Computed values

| Compound | Space group | Method | Remark | Total magnetic moment per atom [μB per atom] |
|---|---|---|---|---|
| trigonal Ti13Nb4O4N15 | #164 | DFT-PBEsol | - | 0.0 |
| orthorhombic NiAl3 | #62 | DFT-r2SCAN | - | 0.0 |
| Na2CdGeO4 | Pc | DFT-r2SCAN | - | 0.0 |
| CaMnO3 | R-3c | r2SCAN+U | - | 0.0 |
| NdThCN | P4/nmm | DFT-r2SCAN | 4f moments left out | 0.0 |
| RuIr4Pd2Hg2CdGa6 | Pmm2 | DFT-r2SCAN | - | 0.0 |
| trigonal GdCu18In9Ga8O36 | #164 | DFT-r2SCAN | the magnetic order is undecided | 0.1 |
| tetragonal Rb3SeS4 | #116 | r2SCAN+rVV10 | - | 0.0 |
| A-type Sm2O3 | - | DFT-r2SCAN | 4f moments left out | 0.0 |
| triclinic Ni9Si | #2 | DFT-r2SCAN | - | 0.5 |
| cubic Ti2PdSn | #225 | DFT-PBEsol | - | 0.0 |
| orthorhombic Ga8Al7Ge2SiAs14 | #42 | DFT-r2SCAN | - | 0.0 |